r2SCAN+rVV10 on rescaled PBEsol geometries predicts that the molybdenum impurity atom on the (0001) facet of Ru in P6_3/mmc, #194 (Mo substituting for a surface Ru atom at the foot of the close-packed A step (square microfacet), one per 8.1 Å of step, unreconstructed vicinal (01-19) surface, alternating A and B steps, mean terrace width 10.5 Å) has a local magnetic moment on Mo of 0.0 μ_B.